compound, space group, system, method, remark, result
antifluorite Li2Te, Fm-3m, -4.5% uniaxial strain along [001], HSE06@PBE, -, theoretical band gap 2.8 eV
trigonal InGaAlAs3, P3m1, -, DFT-PBE, doubtful, elastic constant C44 29.67 GPa; Poisson's ratio (Hill average) 0.261; Vickers hardness (empirical estimate) 4.745 GPa; longitudinal speed of sound in a polycrystal 4.552 km/s; transverse speed of sound in a polycrystal 2.589 km/s; elastic Debye temperature 290.1 K
monoclinic MgCdZn4O6, P2/m, -1.6% biaxial strain in the (001) plane, DFT-r2SCAN, doubtful, hole mass (harmonic mean over directions) 0.728 m_e
monoclinic K2ClBr, C2/m, +6.75% shear strain between [100] and [010], optB88-vdW, -, mean electron effective mass 0.40 electron masses
trigonal In6SbAs5, P3m1, -3% uniaxial strain along [0001], PET-MAD-S 1.6+D3(BJ) (machine-learned potential), -, volume 29 Å³ per atom
trigonal HgZn2STe2, P3m1, -, DFT-PBE, -, elastic constant C44 16.65 GPa; Poisson's ratio (Hill average) 0.324; longitudinal speed of sound in a polycrystal 3.325 km/s; transverse speed of sound in a polycrystal 1.697 km/s; elastic Debye temperature 185.1 K
LaLuGeI2, -, "2D sheet, +1.2% biaxial strain in its plane", DFT-PBE, -, mean electron effective mass 0.23 electron masses
trigonal TaW3CN3, P3m1, -, PET-MAD-S 1.6 (machine-learned potential), -, elastic constant C44 111.2 GPa
tetragonal BaHgAsF, P4/nmm, -, SevenNet-l3i5+D3(BJ) (machine-learned potential), -, formation energy -1.8 eV per atom
rhombohedral InAlO2, R-3m, on the lattice of HgAlO2, DFT-PBE, -, theoretical band gap 0.0 eV
monoclinic GeSiO4, C2, -3% uniaxial strain along [001], rigid-ion Morse (force field), -, volume 17 Å³ per atom
rhombohedral Li2TaNbO6, R-3, +2% biaxial strain in the (10-10) plane, DFT-PBE, -, "energy relative to the unstrained cell 7.866 meV/atom; mean in-plane stress, positive in tension 6.036 GPa"